First-principles data

compound & system & method & remark & result \\
\hline
methyl-functionalized amorphous SiO$_{2}$ (model of SiOCH) with 2.8 Si-CH$_{3}$/nm² and 1.4 OH/nm² & tricarbonyl(1,3-cyclohexadiene)ruthenium adsorbed, surface cell area 1.45 nm², p = 10 Pa & transition-state theory on optB88-vdW//r2SCAN+rVV10 & not checked against measurements; one patch of a glass that a learned potential made; the slab may have a lower form & base-10 logarithm of the equilibrium fractional coverage of the intact adsorbate at 250 °C, without reactions -7.1 \\
β-Si3N4(0001) with 6.0 OH and 6.0 NH per nm², carrying the product of Mo(CO)6 → Mo(CO)5* + CO & H2 adsorbed, surface cell area 1.50 nm², p = 10 Pa & transition-state theory on rev-vdW-DF2//r2SCAN+rVV10 & not checked against measurements; the slab has a lower form & base-10 logarithm of the equilibrium fractional coverage of the intact adsorbate at 250 °C, without reactions -8.0 \\
a-HfO$_{2}$ with an OH site density of 6.7 sites/nm² & pyridine adsorbed, surface cell area 1.19 nm², p = 10 Pa & transition-state theory on optB88-vdW//r2SCAN+rVV10 & not checked against measurements; one patch of a glass that a learned potential made & base-10 logarithm of the equilibrium fractional coverage of the intact adsorbate at 250 °C, without reactions -0.5 \\
clean (0001) facet of Ru & tetrakis(dimethylamido)hafnium adsorbed on a full inhibitor layer of ethanethiol (bound by EtSH → C2H5S* + ½ H2; 6.3 per nm²), surface cell area 1.57 nm², p = 10 Pa & transition-state theory on r2SCAN+rVV10 & not checked against measurements; with estimated vibrations & base-10 logarithm of the equilibrium fractional coverage of the intact adsorbate at 250 °C, without reactions -9.5 \\
clean (110) facet of W & tetrakis(tert-butoxo)hafnium adsorbed on a full inhibitor layer of acetylacetone (enol) (bound by Hacac → C5H7O2* + ½ H2; 2.7 per nm²), less one molecule per cell,, surface cell area 1.48 nm², p = 10 Pa & transition-state theory on r2SCAN+rVV10 & not checked against measurements; with estimated vibrations & base-10 logarithm of the equilibrium fractional coverage of the intact adsorbate at 250 °C, without reactions -7.5 \\
a-Al$_{2}$O$_{3}$ with an OH site density of 7.2 sites/nm² & bis(ethylbenzene)molybdenum adsorbed, surface cell area 2.22 nm², p = 10 Pa & transition-state theory on HSE06-D3(BJ)//r2SCAN+rVV10 & not checked against measurements; one patch of a glass that a learned potential made; the slab has a lower form & base-10 logarithm of the equilibrium fractional coverage of the intact adsorbate at 250 °C, without reactions -3.0 \\
bare Cu(111) & Mo(CO)6 adsorbed, 0.88 nm² cell, gas at 10 Pa & transition-state theory on optB88-vdW//r2SCAN+rVV10 & not checked against measurements & base-10 logarithm of the equilibrium fractional coverage of the intact adsorbate at 250 °C, without reactions -13.4 \\
a-TiO$_{2}$ with an OH site density of 4.1 sites/nm² & MoCl5 adsorbed on a full inhibitor layer of 3-hexyne (bound by hexyne + H* → C6H11*; 2.7 per nm²), surface cell area 1.46 nm², p = 10 Pa & transition-state theory on HSE06-D3(BJ)//r2SCAN+rVV10 & not checked against measurements; one patch of a glass that a learned potential made; with estimated vibrations & base-10 logarithm of the equilibrium fractional coverage of the intact adsorbate at 400 °C, without reactions -5.4 \\
bare C54-TiSi2(001) & tetrakis(dimethylamido)hafnium adsorbed on a full inhibitor layer of 3-hexyne (bound by hexyne → C6H9* + H*; 2.6 per nm²), less one molecule per cell,, 1.57 nm² cell, gas at 10 Pa & transition-state theory on optB88-vdW//r2SCAN+rVV10 & not checked against measurements; the slab has a lower form; with estimated vibrations & base-10 logarithm of the equilibrium fractional coverage of the intact adsorbate at 250 °C, without reactions -2.5 \\
m-ZrO$_{2}$($\bar{1}$11) hydroxylated with 4.5 bridging OH nm⁻² & bis(ethylcyclopentadienyl)ruthenium adsorbed on a full inhibitor layer of acetylacetone (enol) (bound by Hacac + OH* → C5H7O2* + H2O; 3.0 per nm²), less one molecule per cell,, surface cell area 1.33 nm², p = 10 Pa & transition-state theory on rev-vdW-DF2//r2SCAN+rVV10 & not checked against measurements; the reference layer relaxed to a lower form; with estimated vibrations & base-10 logarithm of the equilibrium fractional coverage of the intact adsorbate at 250 °C, without reactions -8.0 \\
Cu2O(100) with 5.6 bridging OH per nm² (a model of copper's native oxide) & HfCl4 adsorbed on a full inhibitor layer of butylphosphonic acid (bound by BuPO3H2 + OH* → PC4H10O3* + H2O; 5.6 per nm²), less one molecule per cell,, 1.43 nm² cell, gas at 10 Pa & transition-state theory on optB88-vdW//r2SCAN+rVV10 & not checked against measurements; the adsorbed precursor has a lower state, perhaps behind a barrier; the reference layer relaxed to a lower form; with estimated vibrations & base-10 logarithm of the equilibrium fractional coverage of the intact adsorbate at 250 °C, without reactions -6.8 \\
bare Mo(110) & MoO2Cl2 adsorbed on a full inhibitor layer of 1-hexyne (bound by BuCCH → C6H9* + ½ H2; 5.9 per nm²), less one molecule per cell,, 1.54 nm² cell, gas at 10 Pa & transition-state theory on r2SCAN+rVV10 & not checked against measurements; it binds more strongly between the inhibitors; with estimated vibrations & base-10 logarithm of the equilibrium fractional coverage of the intact adsorbate at 400 °C, without reactions -8.6 \\
clean (111) facet of Pt & MoCl5 adsorbed on a full inhibitor layer of (dimethylamino)trimethylsilane (bound by SiMe3(NMe2) → SiC5H14N* + ½ H2; 1.8 per nm²), surface cell area 1.67 nm², p = 10 Pa & transition-state theory on rev-vdW-DF2//r2SCAN+rVV10 & not checked against measurements; its electronic state is in doubt; the inhibitors move aside, over an unknown barrier; with estimated vibrations & base-10 logarithm of the equilibrium fractional coverage of the intact adsorbate at 400 °C, without reactions -3.7 \\
a-Ta$_{2}$O$_{5}$ with an OH site density of 4.7 sites/nm² & bis(acetylacetonato)dicarbonylruthenium adsorbed, surface cell area 1.27 nm², p = 10 Pa & transition-state theory on optB88-vdW//r2SCAN+rVV10 & not checked against measurements; crowded by its periodic images; one patch of a glass that a learned potential made; the slab has a lower form & base-10 logarithm of the equilibrium fractional coverage of the intact adsorbate at 250 °C, without reactions -0.2 \\
H-terminated Si(110) (one H per top-layer Si atom) & Si2H6 adsorbed, surface cell area 1.25 nm², p = 10 Pa & transition-state theory on HSE06-D3(BJ)//r2SCAN+rVV10 & not checked against measurements & base-10 logarithm of the equilibrium fractional coverage of the intact adsorbate at 250 °C, without reactions -8.1 \\
bare TiN(100) & WF6 adsorbed, 1.16 nm² cell, gas at 10 Pa & transition-state theory on r2SCAN+rVV10 & not checked against measurements & base-10 logarithm of the equilibrium fractional coverage of the intact adsorbate at 250 °C, without reactions 0.0 \\
amorphous WO$_{3}$ with an OH density of 4.1 nm⁻², as a model of native W oxide & tetrakis(tert-butoxo)hafnium adsorbed, surface cell area 1.46 nm², p = 10 Pa & transition-state theory on optB88-vdW//r2SCAN+rVV10 & not checked against measurements; one patch of a glass that a learned potential made & base-10 logarithm of the equilibrium fractional coverage of the intact adsorbate at 250 °C, without reactions -0.8 \\